Simulation summary

We ran r2SCAN+rVV10 on a 2D form of SnAsSe (with the lattice vectors of GeAsSe) and found that its calculated band gap is 1.84 eV.